{"compound": "Cs3NpF6", "space_group": "C2/m", "method": "DFT (r2SCAN)", "nearest neighbours (Np–F) [Å]": 2.31, "nearest neighbours (Cs–F) [Å]": 2.91}
{"compound": "Rh₆ZnAl₅", "space_group": "Cmmm", "method": "DFT (r2SCAN)", "interband ε2 (3 eV)": 13, "interband ε2 (5 eV)": 4.6}
{"compound": "Fr2YInCl6", "space_group": "Fm-3m", "method": "r2SCAN+rVV10", "mean Bader charge (Fr) [e]": 0.91, "mean Bader charge (Y) [e]": 2.16, "mean Bader charge (In) [e]": 0.82, "mean Bader charge (Cl) [e]": -0.80}
{"compound": "Mg2TiGeN4", "space_group": "Pmn21", "method": "DFT (r2SCAN)", "electron mass (along a) [m_e]": 0.83, "electron mass (along c) [m_e]": 1.5, "electron mass (along b) [m_e]": 3.0}
{"compound": "EuFe4Sb12", "space_group": "Im-3", "method": "DFT (r2SCAN)", "states at the Fermi level per eV per atom of its element (Eu 5d)": 0.23, "states at the Fermi level per eV per atom of its element (Eu 4f)": 0.45, "states at the Fermi level per eV per atom of its element (Fe 3d)": 0.67, "states at the Fermi level per eV per atom of its element (Sb 5s)": 0.019, "states at the Fermi level per eV per atom of its element (Sb 5p)": 0.15}
{"compound": "Cs₂TlI₄", "space_group": "I4/mmm", "method": "r2SCAN+rVV10", "formation energy [eV per atom]": -1.20}
{"compound": "Ag4InF7", "space_group": "P-1", "method": "DFT (r2SCAN)", "mean electron effective mass [electron masses]": 0.56}
{"compound": "Ca₂(SO₄)₂·H₂O", "space_group": "C2", "method": "DFT (r2SCAN)", "nearest neighbours (H–O) [Å]": 0.96, "nearest neighbours (S–O) [Å]": 1.47, "nearest neighbours (Ca–O) [Å]": 2.34}